Simulation summary

formula & case & functional & remark & ΔBE(In 3d) relative to the In mean in the defect-free film [eV] \\
\hline
underdense amorphous InGaZnO$_4$ of density 4.75 g/cm³ & In atom (with a share of the trapped electrons; neighbours O at 2.14, 2.19, 2.19 and 2.36 Å; nearest metal Ga at 2.74 Å; 3.66 Å from the defect) at interstitial H (charge -1; as a hydroxyl; nearest metals In at 2.7 Å, In at 2.8 Å, In at 2.8 Å, Ga at 2.8 Å and Ga at 2.9 Å) & LAK ΔSCF on r2SCAN geometries & not checked against measurements; a learned potential made the glass; it may ionize in a larger cell; metals trap two of the electrons, and in HSE06 such forms are almost never as stable as charge +1; includes a lasting rearrangement of the glass; without the cell's charged background, about 0.2 eV higher per unit of positive charge & -0.48 \\